{"compound": "TiRh₃Zn₂ (010) surface", "space_group": "Cmmm, No. 65", "method": "r2SCAN+rVV10", "surface energy σ [J/m2]": 2.35}
{"compound": "PrRh₂Si₂ (105) surface", "space_group": "I4/mmm, No. 139", "method": "DFT (r2SCAN)", "work function Φ [eV]": 3.70}